Calculated properties

| Compound | Symmetry | Case | Method | Remark | Surface energy γ [J/m^2] |
|---|---|---|---|---|---|
| (110)-oriented Cs2NaScH6 surface | Fm-3m, cubic | 12.5 Å thick layer | HSE06 | - | 0.28 |
| (100)-oriented Pt4CuSn surface | C2/m, monoclinic | 8.8 Å thick layer | HSE03+SOC | doubtful: it includes the strain energy of another functional's geometry | 1.41 |